Computed values

## a Ga dangling bond (backed by three N) with added O near the interface of Al2SiO5 on GaN(0001), 0.8 Å into the GaN from interface 1, the Ga face, (0001), of GaN against Al2SiO5
HSE06 results
remark: one site in one model; the site was built around H, so may be tight; a lower structure may be missing; the passivant also bonds to other atoms; includes a wider rearrangement of the stack; not checked against measurements
binding energy (positive if bound) relative to a free O atom (charge 0 before and after): 4.79 eV
binding energy (positive if bound) relative to a free O atom (charge -1 before and after): 7.65 eV
binding energy (positive if bound) relative to a free O atom (Fermi level at mid-gap of GaN): 4.42 eV
binding energy (positive if bound) relative to a free O atom (Fermi level at the CBM of GaN): 7.33 eV